We ran PBEsol on Ti2Co2Cu (P4/mbm) and found that its density of states within about 0.4 eV of the Fermi level is 0.782 states/eV per atom, its shear modulus (Hill average) is 66.02 GPa, its Young's modulus (Hill average) is 176.2 GPa, its elastic constant C11 is 247.0 GPa, its elastic constant C12 is 147.0 GPa and its elastic constant C13 is 134.3 GPa.